Compound; Symmetry; Case; Method; Remark; Result
InLi2; I4/mmm; keeping the Mg2In lattice; optB88-vdW; doubtful; Fermi-surface average of vF 9.073 10⁵ m/s
CdZn3; Pm-3m; -; DFT-r2SCAN; doubtful; Fermi-surface average of vF 13.50 10⁵ m/s
PdRuSc2; P4/mmm; -; DFT-r2SCAN; -; "Fermi-surface average of vF 5.478 10⁵ m/s; orientationally averaged unscreened plasma frequency 4.084 eV; ωp (basal plane) 3.643 eV; bare c-axis plasma frequency ωp,c 4.846 eV; direction-averaged ρλ 21.18 10⁻¹⁶ Ω m²; ρλ figure of merit for basal-plane transport 25.12 10⁻¹⁶ Ω m²"
InAg2Ca; P4/mmm; -; MS2; doubtful; Fermi-surface average of vF 7.751 10⁵ m/s
InPdTiZr; P4mm; -; mBEEF; doubtful; Fermi-surface average of vF 2.956 10⁵ m/s
4H-gold; -; initialized in the P63/mmc phase; DFT-r2SCAN; doubtful; "Fermi-surface average of vF 14.12 10⁵ m/s; E − E_fcc 1.43 meV atom⁻¹"
Nb2MoZn; P4/mmm; -2.25% uniaxial strain along [110]; DFT-HSE06; doubtful; Fermi-surface average of vF 5.239 10⁵ m/s
Sn2CaAs; P4/mmm; -; DFT-r2SCAN; doubtful; Fermi-surface average of vF 8.287 10⁵ m/s
Zr3Te; P4/mmm; -; DFT-PBEsol; doubtful; Fermi-surface average of vF 3.008 10⁵ m/s
ZnSi; R-3m; -; BEEF-vdW; doubtful; Fermi-surface average of vF 10.74 10⁵ m/s
anti-CdI2-type tantalum hemicarbide; -; +1.6% equibiaxial strain in (11-20), other strain components zero; r²SCAN+SOC; doubtful; Fermi-surface average of vF 3.656 10⁵ m/s
SnNi2Pd; P4/mmm; -; LDA (VWN); -; Fermi-surface average of vF 1.614 10⁵ m/s